Simulation summary

[RPBE] Ti2TaSn2C2 [R-3m], (0001) surface, slab: large: adsorption energy of CO by RPBE = -0.01 eV
[r2SCAN meta-GGA] MnSiTe3 [P-31m], elements: metals: energy of the cheapest swap of two unlike atoms = 1.63 eV
[r²SCAN+rVV10] Mg4Cd10SnTe16 [#121]: volume = 35 Å³/atom
[r2SCAN meta-GGA] Cm3NbO7 [#20]: shear modulus = 72 GPa, Young's modulus = 185 GPa